Computed values

r2SCAN+rVV10 run on ordered W0.5Mo0.5Se2 (space group P-3m1, No. 164), at T = 300 K finished: median group velocity of heat-carrying phonons along the direction of lowest thermal conductivity = 1.5 km/s, median τ_ph (heat carriers, lowest-κ direction) = 160 ps